Calculated properties

crystal & space group & case & method & result \\
\hline
C15 CaAl2 & Fd-3m & +3% biaxial strain in the (001) plane, other dimensions held & PET-OMAD-S (machine-learned potential) & ΔE vs. the undeformed cell 14.70 meV per atom; avg. in-plane stress (+ = tension) 3.478 GPa \\
Co4AgCu3 & I4/mmm & +2.4% uniaxial strain along [001] & EAM (force field) & ΔE vs. the undeformed cell 1.395 meV per atom; uniaxial stress σ (positive in tension) 1.590 GPa \\
Cd8Se3Te5 & Pm & -2.4% uniaxial strain along [010] & LDA & ΔE vs. the undeformed cell 2.678 meV per atom; uniaxial stress σ (positive in tension) -1.079 GPa \\
cristobalite-type BPO4 & I-4 & -1% biaxial strain in the (001) plane & PBE+D3(BJ) & ΔE vs. the undeformed cell 0.591 meV per atom; avg. in-plane stress (+ = tension) -0.850 GPa \\
SnSi4 & Cm & -0.5% biaxial strain in the (010) plane & GFN1-xTB (tight binding) & ΔE vs. the undeformed cell 0.563 meV per atom; avg. in-plane stress (+ = tension) -0.767 GPa \\
SrBaHf₂O₆ & P4/mmm & -1.5% [110] uniaxial strain, lateral dimensions fixed & LDA & ΔE vs. the undeformed cell 3.506 meV per atom; uniaxial stress σ (positive in tension) -5.170 GPa \\
BaCaTiO₄ & I4mm & (100) biaxial strain, ε = +0.8% & PBEsol & ΔE vs. the undeformed cell 0.996 meV per atom; avg. in-plane stress (+ = tension) 1.649 GPa \\
Si₂CN₄ & Aea2 & (001) biaxial strain, ε = -1.2% & GFN1-xTB (tight binding) & ΔE vs. the undeformed cell 4.134 meV per atom; avg. in-plane stress (+ = tension) -3.859 GPa \\
Co₂Pt₃Ni & C2/m & (001) plane strained biaxially by -1.5%, remaining dimensions unchanged & PET-OMat-S (machine-learned potential) & ΔE vs. the undeformed cell 8.479 meV per atom; avg. in-plane stress (+ = tension) -6.727 GPa \\
cubic BaZrO3 & Pm-3m & +2.25% shear strain between [001] and [110] & PET-OMAD-S (machine-learned potential) & ΔE vs. the undeformed cell 1.889 meV per atom; shearing stress 1.827 GPa \\
RuAs₄ & P2₁/c & (100) plane strained biaxially by +2%, remaining dimensions unchanged & PET-MAD-S 1.6 (machine-learned potential) & ΔE vs. the undeformed cell 13.17 meV per atom; avg. in-plane stress (+ = tension) 5.259 GPa \\
Nb₃B₄ & Immm & (001) plane strained biaxially by -3%, remaining dimensions unchanged & PET-OMAD-S (machine-learned potential) & ΔE vs. the undeformed cell 37.29 meV per atom; avg. in-plane stress (+ = tension) -20.82 GPa \\